Compound & Space group & System & Theory & Remark & E_saddle,max − E_sub [eV] \\
\hline
Ti & P63/mmc & Si migration by the interstitial mechanism & PBEsol on r2SCAN geometries & the same calculation in r2SCAN missed its lab check & 2.56 \\